Computed values

## triclinic NbW$_{3}$Se$_{5}$Te$_{3}$ in P1, No. 1, point defect Br$_{Se}$ (site 5 of 5), 1 of 10 replaced
r2SCAN+rVV10 results
cell parameter a: 3.423 Å
unit-cell parameter b: 5.936 Å
c-axis length: 13.93 Å
mean dopant-site bond length (CN = 3): 2.644 Å
relative change in volume per atom: 0.215 %

## palmierite-type Ba$_{3}$Nb$_{2}$O$_{8}$ in R$\bar{3}$m, No. 166, point defect Hf$_{Nb}$, 1 of 4 replaced
DD-RSH-CAM results
computed largest energy gap near the Fermi level: 4.469 eV
total spin moment per cell: 1 μB
largest local spin magnetic moment μ$_{spin}$: 0.386 μB

## cubic HfPtCuIn in F$\bar{4}$3m, No. 216, (110) slab, 4.6 Å thin film
HSE06 hybrid DFT results
remark: doubtful: it includes the strain energy of another functional's geometry
surface energy γ: 1.50 J/m^2

## orthorhombic ZnSiO$_{3}$ in Ibam, No. 72, point defect Pt$_{Zn}$, 1 of 8 replaced
DFT (PBEsol) results
cell parameter a: 9.711 Å
unit-cell parameter b: 10.03 Å
c-axis length: 5.522 Å
mean dopant-site bond length (CN = 4): 2.044 Å
relative change in volume per atom: -4.012 %

## monoclinic YHf$_{5}$N$_{6}$ in C2/m, No. 12, (010) slab, 14.5 Å thin film
r2SCAN+SOC results
electron work function: 3.57 eV

## MgZr4N5 in I4/m
MACE-MPA-0 (machine-learned potential) results
modulus of rigidity (Hill average): 131.7 GPa
E$_{VRH}$: 328.2 GPa
second-order elastic constant C$_{11}$: 399.0 GPa
second-order elastic constant C$_{12}$: 126.7 GPa
second-order elastic constant C$_{13}$: 118.6 GPa
second-order elastic constant C$_{33}$: 409.5 GPa

## tetragonal In$_{2}$GaTe$_{2}$Se in I4mm, No. 107
r2SCAN+D4 results
electronic DOS in a window of about ±0.2 eV centered on the Fermi energy: 0.433 states/eV per atom

## tetragonal YGeS in P4/nmm, No. 129, (101) slab, 17.2 Å thin film
vdW-DF-cx results
remark: doubtful
electronic DOS in a window of about ±0.2 eV centered on the Fermi energy: 0.269 states/eV per atom

## tetragonal MoPtPdNi in P4mm, No. 99, (110) slab, 5.7 Å thin film
r2SCAN meta-GGA results
electron work function: 4.89 eV

## trigonal W$_{3}$VS$_{5}$Se$_{3}$ in P3m1, No. 156, neutral point defect H$_{i}$, 36-atom cell, chemical potentials of the pure elements
rVV10 results
E$_{form}$: 0.03 eV

## tetragonal AgIn$_{3}$Sb$_{2}$Te$_{2}$ in P$\bar{4}$m2, No. 115
SevenNet-l3i5 (machine-learned potential) results
modulus of rigidity (Hill average): 11.27 GPa
E$_{VRH}$: 30.65 GPa
second-order elastic constant C$_{11}$: 56.05 GPa
second-order elastic constant C$_{12}$: 23.88 GPa
second-order elastic constant C$_{13}$: 30.90 GPa
second-order elastic constant C$_{33}$: 46.17 GPa

## trigonal Hf$_{2}$Ni$_{4}$ZnGa in P$\bar{3}$m1, No. 164, (11$\bar{2}$0) slab, 10.1 Å thin film
r2SCAN meta-GGA results
avg. NN distance r$_{NN}$: 2.458 Å
extent of the slab's atomic coordinates along the surface normal: 8.223 Å
min. internuclear distance: 2.402 Å

## tetragonal Ta$_{4}$CuGa in P4/mcc, No. 124, neutral point defect O$_{i}$, supercell of 24 atoms
HISS results
electronic DOS in a window of about ±0.4 eV centered on the Fermi energy: 0.447 states/eV per atom

## ferroelectric LiTaO$_{3}$, point defect P$_{O}$, 1 of 24 replaced
r2SCAN+D3(BJ)-ATM results
energy of substitution: 7.90 eV

## tetragonal PdNi$_{2}$Al$_{3}$ in P4/mmm, No. 123, (101) slab, 8.3 Å thin film
r2SCAN meta-GGA results
surface energy γ: 2.15 J/m^2

## tetragonal NpAu$_{2}$Si$_{2}$ in I4/mmm, No. 139, (100) slab, 8.3 Å thin film
MACE-MPA-0 (machine-learned potential) results
surface energy γ: 1.09 J/m^2